Computed values

According to r2SCAN shifted to the HSE06 gap, Na2NpMoO6 (P2_1/c, No. 14) has a principal refractive index at 589 nm (axis inclined 7° to c) of 2.90, a refractive index along the b axis at 589 nm of 3.39 and a refractive index at 589 nm nearly normal to the bc plane of 4.10.